Computed values

- CaPtZn [Cmcm]: DFT (r2SCAN) width of the energy range where the principal components of Re ε differ in sign 0.00 eV, avg. Im ε_inter for λ from 800 to 2500 nm 34
- Pt2PaLi2 [R-3m]: DFT (r2SCAN) ΔEf -0.79 eV/atom